Simulation summary

amorphous InGaZnO₄ generated with a cooling rate of 270 K/ps, O atom (bonded to 1 In, 1 Ga and 1 Zn; to 2 In, 1 Ga and 1 Zn without the defect; 2.63 Å from the defect) at an O vacancy (charge +2; the missing O was bonded to 1 In, 1 Ga and 2 Zn; nearest metals In at 2.4 Å, Zn at 2.4 Å, Ga at 2.6 Å, Zn at 3.0 Å and Zn at 3.2 Å) by DFT (r2SCAN) (remark: not checked against measurements; a learned potential made the glass; without the cell's charged background, about 0.2 eV higher per unit of positive charge; with the core hole its sign may differ) → initial-state O 1s binding-energy shift (relative to its element's mean in the defect-free film) -0.48 eV, initial-state O 1s binding-energy shift (relative to the same atom without the defect) 0.19 eV
amorphous SiO₂ surface model (OH coverage = 4.1 nm⁻²), band of the antisymmetric C-H stretch of CH2 bonded to C and Si (mixed with the antisymmetric C-H stretch of CH2 bonded to two C; one mode per cell) at the reacting site after the step O-H* + Si(nPr)(OMe)3 → O-Si(nPr)(OMe)2* + MeOH, 1.5 nm² surface cell by DFT-PBEsol (remark: not checked against measurements; one small patch, and a learned potential made the glass; the product may have lower forms) → infrared intensity (per cell, field normal to the surface) 0.5 km/mol